Formula  System  Functional  Remark  Result
the reaction CH3OH* + F* → CH3O* + HF* on Ru(0001)  -  harmonic transition-state theory on rev-vdW-DF2  this method missed its lab check on barriers; a lower minimum lies just before the saddle  log10 of the forward rate constant in s⁻¹ (200 °C, per site at unit coverages) 11.4; log10 of the forward rate constant in s⁻¹ (300 °C, per site at unit coverages) 11.7; log10 of the forward rate constant in s⁻¹ (400 °C, per site at unit coverages) 11.9
the reaction (CH3)2NNH2* → CH3N(CH2)NH2* + H* on Mo(110) precovered with 1.8 CH2CHCHCH2 per nm²  1.12 nm² cell  harmonic transition-state theory on optB88-vdW//rev-vdW-DF2  the same calculation in rev-vdW-DF2 missed its lab check on clean surfaces' barriers; may be too fast, as any rise to the separated fragments isn't counted  log10 of the forward rate constant in s⁻¹ (200 °C) 9.6; log10 of the forward rate constant in s⁻¹ (300 °C) 10.1; log10 of the forward rate constant in s⁻¹ (400 °C) 10.5